Calculated properties

We ran r2SCAN+rVV10 on a neutral Sn atom on Ge's site in Cl-covered Ge(110) (in-plane supercell area 1.36 nm²) (remark: includes the strain of a crowded layer) and found that its average bond length between Sn in the outermost atomic layer and its host neighbors is 2.61 Å, its average Sn–host bond length for Sn in the second atomic layer is 2.60 Å, its mean Sn–host bond distance with Sn in the 3rd atomic layer is 2.59 Å, its ⟨d(Sn–host)⟩, layer 4 is 2.59 Å and its mean Sn-host bond distance (Sn in the 6th atomic layer) is 2.58 Å.